Calculations on La2RhSn4 (Amm2) with PET-OMat-S (machine-learned potential) yield a volume per atom of 27 A^3/atom.
With MACE-MPA-0 (machine-learned potential), we obtain for Fe5Pt3Pd2 (P4/mmm, no. 123) a volume per atom of 14 A^3/atom.